DFT results

Formula & System & Method & Remark & Lower limit of log10 of the uptake rate on W(110) over that on SiO2 (350 °C) & Upper limit of log10 of the uptake rate on W(110) over that on SiO2 (350 °C) \\
\hline
W(110) (clean) vs. a-SiO$_{2}$ (4.1 OH nm⁻²) & initial uptake of (cyclopentadienyl)tris(dimethylamido)hafnium after the inhibitor 2,2,6,6-tetramethyl-3,5-heptanedione (enol) (100 Pa; a layer with a one-molecule gap in each cell wherever it stays), under 10 Pa of precursor & transition-state theory on r2SCAN+rVV10 (no better than guessing on published processes) & this method missed its lab check on sticking probabilities; first steps on ideal surfaces, not a film's selectivity; one patch of a glass that a learned potential made; the limits are for a further step that takes 1 s or no time; the slab has a lower form; this approach missed its lab check on selectivity; uptake on SiO2 is rough; uptake on W(110) may be too high & 0.0 & 1.8 \\